compound & symmetry & functional & result \\
\hline
plutonium magnesium antimonide (PuMg$_2$Sb$_2$) & P$\bar{3}$m1, no. 164 & r²SCAN+rVV10 & absolute local spin moment on Pu including SOC 5.22 Bohr magnetons; total spin magnetization with SOC 5.83 μB per formula unit \\
rubidium plutonium fluoride (Rb$_3$PuF$_6$) & P2$_1$/c, no. 14 & r²SCAN+U & absolute local spin moment on Pu including SOC 4.23 Bohr magnetons; total spin magnetization with SOC 4.86 μB per formula unit \\
KUI$_2$Br$_8$ & P$\bar{1}$, no. 2 & r²SCAN+rVV10 & absolute local spin moment on U including SOC 1.10 Bohr magnetons; total spin magnetization with SOC 0.94 μB per formula unit \\
sodium neptunium fluoride (NaNp$_2$F$_8$) & C2/m, no. 12 & r²SCAN & absolute local spin moment on Np including SOC 2.88 Bohr magnetons; total spin magnetization with SOC 6.75 μB per formula unit \\